{"formula": "reduced-density amorphous InGaZnO₄ (ρ = 5.53 g cm⁻³)", "case": "Ga atom (neighbours O at 1.82, 1.84, 1.85 and 1.86 Å; nearest metal Zn at 2.72 Å), melt-quench model no. 2, without defects", "xc": "r²SCAN ΔSCF", "remark": "not checked against measurements; a learned potential made the glass", "core-level Ga 2p binding-energy shift (relative to its element's mean in the defect-free film) [eV]": 0.03}
{"formula": "non-crystalline In–Ga–Zn oxide with [In]:[Ga]:[Zn] = 1:1:4", "case": "Ga atom (with a share of the trapped electrons; neighbours O at 1.83, 1.90 and 1.95 Å; nearest metal Zn at 2.44 Å; 2.75 Å from the defect) at an O vacancy holding one H (charge -1; as H on metal; the missing O was bonded to 2 Ga and 1 Zn; nearest metals Ga at 1.8 Å, Zn at 1.9 Å, Ga at 2.7 Å, Ga at 3.1 Å and Ga at 3.4 Å)", "xc": "r²SCAN ΔSCF", "remark": "not checked against measurements; a learned potential made the glass; it may ionize in a larger cell; metals trap two of the electrons, and in HSE06 such forms are almost never as stable as charge +1; without the cell's charged background, about 0.2 eV higher per unit of positive charge", "core-level Ga 2p binding-energy shift (relative to its element's mean in the defect-free film) [eV]": -1.00}
{"formula": "amorphous Ga₂O₃", "case": "Ga atom (with a share of the trapped electrons; neighbours O at 1.90, 1.91 and 1.92 Å; nearest metal Ga at 2.41 Å; 1.71 Å from the defect) at an O vacancy holding one H (charge -1; as H on metal; the missing O was bonded to 3 Ga; nearest metals Ga at 1.7 Å, Ga at 1.9 Å, Ga at 2.3 Å, Ga at 3.4 Å and Ga at 3.6 Å)", "xc": "LAK ΔSCF on r²SCAN geometries", "remark": "not checked against measurements; a learned potential made the glass; metals trap two of the electrons, and in HSE06 such forms are almost never as stable as charge +1; without the cell's charged background, about 0.2 eV higher per unit of positive charge", "core-level Ga 2p binding-energy shift (relative to its element's mean in the defect-free film) [eV]": -0.53}
{"formula": "a-Al₂O₃/β-Ga₂O₃(-201)", "case": "Ga atom (bonded to 4 O at 1.77 to 2.08 Å; 5.0 Å from the defect's centre; 0.2 Å into the β-Ga2O3 from the interface) at an O vacancy with added H (charge +3; 4.6 Å into the β-Ga2O3 from the interface) in a stack", "xc": "r²SCAN ΔSCF on HSE06 geometries", "remark": "atoms' shifts narrowly missed their lab check; one small model of the interface; the glass has partly ordered; includes a wider rearrangement of the stack; atoms move off their sites; the passivant doesn't stay bonded at the defect", "core-level Ga 2p binding-energy shift (relative to the same atom without the defect) [eV]": 1.23}
{"formula": "non-crystalline In–Ga–Zn oxide with [In]:[Ga]:[Zn] = 3:2:1", "case": "Ga atom (neighbours O at 1.83, 1.85, 1.86 and 1.92 Å; nearest metal Zn at 2.79 Å; 2.92 Å from the defect) at interstitial H (charge +1; as a hydroxyl; nearest metals In at 2.5 Å, In at 2.7 Å, In at 2.7 Å, In at 2.9 Å and Ga at 2.9 Å)", "xc": "LAK ΔSCF on r²SCAN geometries", "remark": "not checked against measurements; a learned potential made the glass; without the cell's charged background, about 0.2 eV higher per unit of positive charge", "core-level Ga 2p binding-energy shift (relative to its element's mean in the defect-free film) [eV]": 0.20}
{"formula": "amorphous In-Ga-Zn oxide (In:Ga:Zn = 2:2:1)", "case": "Ga atom (neighbours O at 1.82, 1.82, 1.85 and 1.96 Å; nearest metal Ga at 3.17 Å), defect-free, quenched sample 5", "xc": "r²SCAN ΔSCF", "remark": "not checked against measurements; a learned potential made the glass", "core-level Ga 2p binding-energy shift (relative to its element's mean in the defect-free film) [eV]": -0.14}
{"formula": "a-Ga-Zn-O (cation ratio Ga:Zn = 5:1)", "case": "Ga atom (with a share of the trapped electrons; neighbours O at 1.94, 1.96, 1.96 and 1.98 Å; nearest metal Ga at 2.58 Å; 1.76 Å from the defect) at an O vacancy (charge 0; the missing O was bonded to 2 Ga and 1 Zn; nearest metals Ga at 1.6 Å, Ga at 1.8 Å, Zn at 2.5 Å, Ga at 3.0 Å and Ga at 3.3 Å)", "xc": "HSE06 ΔSCF on r²SCAN geometries", "remark": "not checked against measurements; a learned potential made the glass", "core-level Ga 2p binding-energy shift (relative to its element's mean in the defect-free film) [eV]": -0.34}
{"formula": "non-crystalline In–Ga–Zn oxide with [In]:[Ga]:[Zn] = 2:1:2", "case": "Ga atom (with a share of the trapped electrons; neighbours O at 1.91, 1.99 and 2.05 Å; nearest metal In at 3.09 Å; 1.56 Å from the defect) at an O vacancy holding one H (charge -1; as H on metal; the missing O was bonded to 3 In and 1 Ga; nearest metals Ga at 1.6 Å, In at 2.2 Å, In at 2.4 Å, In at 2.5 Å and Ga at 3.4 Å)", "xc": "HSE06 ΔSCF on r²SCAN geometries", "remark": "not checked against measurements; a learned potential made the glass; the structure isn't a minimum in HSE06; it may ionize in a larger cell; metals trap two of the electrons, and in HSE06 such forms are almost never as stable as charge +1; without the cell's charged background, about 0.2 eV higher per unit of positive charge", "core-level Ga 2p binding-energy shift (relative to its element's mean in the defect-free film) [eV]": -0.68}
{"formula": "amorphous In-Ga oxide (In:Ga = 1:1)", "case": "Ga atom (with a share of the trapped electrons; neighbours O at 1.84, 1.94, 2.04 and 2.12 Å; nearest metal In at 2.76 Å; 1.73 Å from the defect) at an O vacancy (charge 0; the missing O was bonded to 3 In and 1 Ga; nearest metals Ga at 1.7 Å, In at 2.0 Å, In at 2.5 Å, In at 2.7 Å and In at 3.2 Å)", "xc": "r²SCAN ΔSCF", "remark": "not checked against measurements; a learned potential made the glass; it may ionize in a larger cell", "core-level Ga 2p binding-energy shift (relative to its element's mean in the defect-free film) [eV]": -0.88}
{"formula": "amorphous In-Ga-Zn oxide (In:Ga:Zn = 1:2:1)", "case": "Ga atom (neighbours O at 1.83, 1.83 and 1.85 Å; H at 1.64 Å; nearest metal In at 3.09 Å; 1.64 Å from the defect) at an O vacancy holding one H (charge +1; as H on metal; the missing O was bonded to 1 In, 1 Ga and 1 Zn; nearest metals Ga at 1.7 Å, Zn at 1.9 Å, In at 2.9 Å, Zn at 3.5 Å and Ga at 3.5 Å)", "xc": "r²SCAN ΔSCF", "remark": "not checked against measurements; a learned potential made the glass; includes a lasting rearrangement of the glass; without the cell's charged background, about 0.2 eV higher per unit of positive charge", "core-level Ga 2p binding-energy shift (relative to its element's mean in the defect-free film) [eV]": -0.03}
{"formula": "non-crystalline In–Ga–Zn oxide with [In]:[Ga]:[Zn] = 2:1:1", "case": "Ga atom (with a share of the trapped electrons; neighbours O at 1.85, 1.87 and 1.96 Å; nearest metal In at 2.74 Å; 3.33 Å from the defect) at interstitial H (charge -1; as a hydroxyl; nearest metals In at 2.5 Å, In at 2.7 Å, Zn at 2.7 Å, In at 2.8 Å and Ga at 3.0 Å)", "xc": "LAK ΔSCF on r²SCAN geometries", "remark": "not checked against measurements; a learned potential made the glass; metals trap two of the electrons, and in HSE06 such forms are almost never as stable as charge +1; includes a lasting rearrangement of the glass; without the cell's charged background, about 0.2 eV higher per unit of positive charge", "core-level Ga 2p binding-energy shift (relative to its element's mean in the defect-free film) [eV]": -0.21}
{"formula": "non-crystalline In–Ga–Zn oxide with [In]:[Ga]:[Zn] = 4:1:1", "case": "random atom, defects: none", "xc": "r²SCAN ΔSCF", "remark": "not checked against measurements; a learned potential made the glass", "core-level Ga 2p binding-energy shift (relative to its element's mean in the defect-free film, mean over 8 sites) [eV]": -0.02, "core-level Ga 2p binding-energy shift (relative to its element's mean in the defect-free film, lowest of 8 sites) [eV]": -0.19, "core-level Ga 2p binding-energy shift (relative to its element's mean in the defect-free film, highest of 8 sites) [eV]": 0.34, "scatter (1σ) of the core-level Ga 2p binding-energy shift (over 8 sites) [eV]": 0.18, "core-level Ga 2p binding-energy shift (relative to its element's mean in the defect-free film, mean over the 4 sites where it's bonded to 4 O) [eV]": 0.05, "core-level Ga 2p binding-energy shift (relative to its element's mean in the defect-free film, mean over the 3 sites where it's bonded to 5 O) [eV]": -0.10}
{"formula": "non-crystalline In–Ga–Zn oxide with [In]:[Ga]:[Zn] = 4:2:3", "case": "Ga atom (with a share of the trapped electrons; neighbours O at 1.86, 1.87 and 1.90 Å; nearest metal In at 2.66 Å; 3.66 Å from the defect) at an O vacancy holding one H (charge -1; as H on metal; the missing O was bonded to 2 In and 1 Ga; nearest metals Ga at 1.7 Å, In at 2.1 Å, Zn at 2.7 Å, In at 3.4 Å and Zn at 3.5 Å)", "xc": "LAK ΔSCF on r²SCAN geometries", "remark": "not checked against measurements; a learned potential made the glass; it may ionize in a larger cell; metals trap two of the electrons, and in HSE06 such forms are almost never as stable as charge +1; includes a lasting rearrangement of the glass; without the cell's charged background, about 0.2 eV higher per unit of positive charge", "core-level Ga 2p binding-energy shift (relative to its element's mean in the defect-free film) [eV]": -0.68}
{"formula": "a-In-Ga-O (cation ratio In:Ga = 3:1)", "case": "Ga atom (neighbours O at 1.79, 1.84, 1.85 and 1.91 Å; nearest metal In at 2.98 Å), melt-quench model no. 2, without defects", "xc": "r²SCAN ΔSCF", "remark": "not checked against measurements; a learned potential made the glass", "core-level Ga 2p binding-energy shift (relative to its element's mean in the defect-free film) [eV]": -0.19}
{"formula": "non-crystalline In–Ga–Zn oxide with [In]:[Ga]:[Zn] = 2:3:1", "case": "nearest metal to an H on metal at an O vacancy holding one H (charge +1)", "xc": "r²SCAN ΔSCF", "remark": "not checked against measurements; a learned potential made the glass; without the cell's charged background, about 0.2 eV higher per unit of positive charge; some sites include a lasting rearrangement of the glass", "core-level Ga 2p binding-energy shift (relative to its element's mean in the defect-free film, mean over 6 sites where that is Ga) [eV]": 0.11, "core-level Ga 2p binding-energy shift (relative to its element's mean in the defect-free film, lowest of 6 sites where that is Ga) [eV]": -0.20, "core-level Ga 2p binding-energy shift (relative to its element's mean in the defect-free film, highest of 6 sites where that is Ga) [eV]": 0.28}
{"formula": "non-crystalline In–Ga–Zn oxide with [In]:[Ga]:[Zn] = 3:1:2", "case": "Ga atom (neighbours O at 1.82, 1.85 and 1.88 Å; H at 1.59 Å; nearest metal Ga at 2.93 Å; 1.59 Å from the defect) at an O vacancy holding one H (charge +1; as H on metal; the missing O was bonded to 1 In, 1 Ga and 2 Zn; nearest metals Ga at 1.7 Å, In at 2.2 Å, Zn at 2.9 Å, Zn at 3.0 Å and Zn at 3.0 Å)", "xc": "LAK ΔSCF on r²SCAN geometries", "remark": "not checked against measurements; a learned potential made the glass; includes a lasting rearrangement of the glass; without the cell's charged background, about 0.2 eV higher per unit of positive charge", "core-level Ga 2p binding-energy shift (relative to its element's mean in the defect-free film) [eV]": 0.28}
{"formula": "a-In-Ga-O (cation ratio In:Ga = 1:5)", "case": "Ga atom (neighbours O at 1.89, 1.92, 2.04 and 2.05 Å; H at 1.62 Å; nearest metal Ga at 3.09 Å; 1.62 Å from the defect) at an O vacancy holding one H (charge +1; as H on metal; the missing O was bonded to 1 In and 2 Ga; nearest metals Ga at 1.8 Å, In at 2.2 Å, Ga at 2.3 Å, Ga at 3.4 Å and Ga at 3.7 Å)", "xc": "LAK ΔSCF on r²SCAN geometries", "remark": "not checked against measurements; a learned potential made the glass; without the cell's charged background, about 0.2 eV higher per unit of positive charge", "core-level Ga 2p binding-energy shift (relative to its element's mean in the defect-free film) [eV]": 0.21}
{"formula": "hexagonal gallium nitride", "case": "(As_N + Hᵢ) complex, charge -1, atom: Ga with 1 H at 1.61 Å, 3 N at 1.99 to 2.00 Å and 1 As at 2.30 Å, 1.6 Å from the defect", "xc": "PBEsol ΔSCF on r²SCAN geometries", "remark": "such values missed their lab check, which had only other elements", "core-level Ga 2p binding-energy shift (relative to the perfect crystal) [eV]": -1.06}
{"formula": "non-crystalline In–Ga–Zn oxide with [In]:[Ga]:[Zn] = 1:4:1", "case": "Ga atom (with a share of the trapped electrons; neighbours O at 1.86, 1.88 and 1.90 Å; nearest metal Ga at 2.52 Å; 1.61 Å from the defect) at an O vacancy (charge 0; the missing O was bonded to 3 Ga; nearest metals Ga at 1.6 Å, Ga at 1.7 Å, Ga at 2.4 Å, Ga at 2.8 Å and Ga at 3.2 Å)", "xc": "r²SCAN ΔSCF", "remark": "not checked against measurements; a learned potential made the glass", "core-level Ga 2p binding-energy shift (relative to its element's mean in the defect-free film) [eV]": -0.13}
{"formula": "zinc-blende gallium arsenide", "sg": "No. 216", "case": "Y_Ga, charge 0, atom: Ga with 4 As at 2.43 to 2.46 Å, 4.1 Å from the defect", "xc": "HSE06 ΔSCF on r²SCAN geometries", "remark": "such values missed their lab check, which had only other elements; one k-point can split like atoms by about 0.3 eV", "core-level Ga 2p binding-energy shift (relative to the perfect crystal) [eV]": 0.00}
{"formula": "Si₃N₄ on polar GaN surfaces", "case": "Ga atom (bonded to 1 H at 1.60 Å and 3 N at 1.95 to 1.96 Å; 2.3 Å from the defect's centre; 0.7 Å into the GaN from the interface at the Ga face (0001) of GaN) at an N vacancy (charge -1; 1.5 Å into the amorphous Si3N4 from the interface at the Ga face (0001) of GaN) in a stack", "xc": "r²SCAN ΔSCF on HSE06 geometries", "remark": "atoms' shifts narrowly missed their lab check; one small model of the interface; a bond of the stack has broken", "core-level Ga 2p binding-energy shift (relative to the same atom without the defect) [eV]": -0.93}
{"formula": "amorphous Ga-Zn oxide (Ga:Zn = 1:1)", "case": "Ga atom (with a share of the trapped electrons; neighbours O at 1.82, 1.90 and 1.90 Å; nearest metal Ga at 2.36 Å; 1.72 Å from the defect) at an O vacancy (charge 0; the missing O was bonded to 3 Ga; nearest metals Ga at 1.5 Å, Ga at 1.7 Å, Ga at 2.7 Å, Zn at 3.1 Å and Zn at 3.2 Å)", "xc": "LAK ΔSCF on r²SCAN geometries", "remark": "not checked against measurements; a learned potential made the glass", "core-level Ga 2p binding-energy shift (relative to its element's mean in the defect-free film) [eV]": -0.64}